First-principles data

r2SCAN on HSE06 geometries gives a substitutional gold impurity in diamond cubic Si (charge 0, spin 1/2, about C1 symmetry, nucleus: Si with 3 Si at 2.30 to 2.39 Å and 1 Au at 2.41 Å, 3.82 Å from the atom with the most spin) (remark: not the lowest state that a search found; the ground state is unsure) a Voronoi spin population of the atom of -0.056 electrons.